First-principles data

a 5-layer stack of BN in Ab Ca Ab Ba Ab stacking (sites lettered from the bottom, anions in capitals) was studied in HSE06 on r2SCAN+rVV10 geometries (remark: not checked against measurements), where its valence band maximum relative to the vacuum above (at 0.95 of the way from Γ to K) equals -6.550 eV, its share of the valence band maximum on layer 1 from the bottom equals 16 %, its share of the valence band maximum on layer 2 from the bottom equals 76 %, its share of the valence band maximum on layer 3 from the bottom equals 8 %, its share of the valence band maximum on layer 4 from the bottom equals 1 % and its share of the valence band maximum on layer 5 from the bottom equals 0.00 %.
Within rev-vdW-DF2 with spin-orbit coupling, a 5-layer stack of MoS2 in AbA CaC BcB CbC BcB stacking (sites lettered from the bottom, anions in capitals) (remark: not checked against measurements) is found to have a valence band maximum relative to the vacuum above (at Γ) of -5.493 eV, a share of the valence band maximum on layer 1 from the bottom of 18 %, a share of the valence band maximum on layer 2 from the bottom of 46 %, a share of the valence band maximum on layer 3 from the bottom of 27 %, a share of the valence band maximum on layer 4 from the bottom of 8 % and a share of the valence band maximum on layer 5 from the bottom of 1 %.
Within rev-vdW-DF2, 5-ML WS₂ with AbA/BcB/AbA/CaC/AbA interlayer registry (sites lettered from the bottom, anions in capitals) (remark: not checked against measurements) is found to have a valence band maximum relative to the vacuum above of -5.346 eV and a conduction band minimum relative to the vacuum above of -4.279 eV.
multilayer WSe₂ with 4 layers in an AbA–CaC–BcB–CbC arrangement (sites lettered from the bottom, anions in capitals) was studied in rev-vdW-DF2 (remark: not checked against measurements), where its valence band maximum relative to the vacuum above equals -5.063 eV and its conduction band minimum relative to the vacuum above equals -3.992 eV.